Calculated properties

We ran harmonic transition-state theory on rev-vdW-DF2 on the surface step SiH3N(CH3)2* → N(CH3)2* + SiH3* on Si-terminated C54-TiSi2(111) with a preadsorbed I coverage of 5.9 nm⁻² (in-plane cell area 1.36 nm²) (remark: this method missed its lab check on clean surfaces' barriers; an adsorbed state may be short-lived; the layer has a lower arrangement that the search missed; the surface itself rearranges; may be too fast, as any rise to the separated fragments isn't counted) and found that its log10 of the forward rate constant in s⁻¹ (200 °C) is 4.1, its log10 of the forward rate constant in s⁻¹ (300 °C) is 5.0 and its log10 of the forward rate constant in s⁻¹ (400 °C) is 5.7.

When zirconia (#14) (baddeleyite form, lattice parameters a < b < c, monoclinic angle β = 99°, under (110)[001] shear stress only) is calculated with r2SCAN meta-GGA, the strain normal to the plane (at 1.4% shear strain) is 0.0 %, the strain normal to the plane (at 3.5% shear strain) is 0.1 %, the strain normal to the plane (at 7% shear strain) is 0.2 %, the strain normal to the plane (at 8.8% shear strain) is 0.2 %, the strain normal to the plane (at 10.5% shear strain) is 0.3 % and the strain normal to the plane (at 12.2% shear strain) is 0.4 %.